Computed values

formula  symmetry  case  method  remark  result
SiC  P63mc  S on Si's site at the quadruple Shockley stacking fault (4,4) on (0001), 4H polytype, Zhdanov numbers counted towards the Si face, charge 0  PBEsol on rescaled r2SCAN geometries (VASP)  not checked against measurements; a lower structure may be missing  segregation energy (on the site nearest the fault plane, negative if bound, from the bulk's cubic site) 0.005 eV; segregation energy (on the lowest site near the fault, negative if bound, from the bulk's cubic site) -0.128 eV
molybdenum (Mo)  Im-3m  free-standing (110) slab, 0.67 nm thick,, 3 layers of atoms, upper face decorated with ordered fluorine adatoms at an areal density of 7.1 nm⁻²  r²SCAN  not checked against measurements  adsorption energy per F atom (against ½ F2, negative if bound, without zero-point energy) -4.33 eV